Computed values

Within DFT-HSE06, intermetallic Pt4Pd4MgCd [C2/m, No. 12] is found to have an energy of formation of -0.4 eV/atom.